crystal & case & method & remark & lower bound on the transition state's imaginary frequency [cm-1] \\
\hline
α-quartz SiO2(0001) with a surface F density of 9.7 nm⁻² & etch step (*O)SiF3 + HF(g) + HF(g) → *OH + HF(g) + SiF4(g) (HF breaking the last Si-O back bond, with a second HF as the proton's relay; once the site has reacted with 1 HF), in-plane cell area of 1.44 nm² & r2SCAN+rVV10 & the saddle covers only a later part of the step & 212 \\